Calculated properties

Within r2SCAN+rVV10, Cd2SeTe (space group P-4m2, #115) is found to have a hole effective mass in the heaviest direction of 0.70 m₀, an energy separation between the highest and second-highest valence bands at the VBM k-point of 0.00 eV, a smallest energy separation to the next band among states near the valence band maximum of 0.00 eV and a splitting between the spin-up and spin-down valence band maxima of 0.00 eV.